[DFT-PBEsol] body-centered cubic W, vacancy-mediated silver diffusion on the tungsten sublattice, path: the lowest for long-range travel (remark: it may have changed its form; this method missed its lab check): migration barrier at +2% biaxial strain in the (110) plane in the most favourable orientation = 1.670 eV